First-principles data

Mn substituting for Al at the Σ5 (310)[001] symmetric tilt grain boundary in RhAl with the CsCl structure, solute at the Al site with the most free volume, 1 atom per 0.84 nm² by r2SCAN meta-GGA (remark: not checked against measurements) → impurity segregation energy with respect to a substitutional lattice site in bulk RhAl (negative if bound) -0.07 eV